Calculated properties

bare p(2×2) buckled-dimer (100) surface of silicon modified by adding 10.2 hydrogen atoms per square nanometer, recoil ejection of H from the surface, H recoil perpendicular to and away from the surface, outermost site, 1 H–Si surface bond, cell area 1.18 nm², 0 K
functional: r2SCAN
remark: on a coarse k-mesh that may miss the band edges
theoretical electronic band gap of the surface slab before the recoil impulse: 1.80 eV